DFT results

Crystal; Case; Functional; Remark; Photoluminescence linewidth at room temperature for recombination of a valence-band hole with the defect in charge state 0 [eV]
3C-silicon carbide; beryllium substituting for carbon; DD-RSH-CAM; a charge may not be stable; 0.45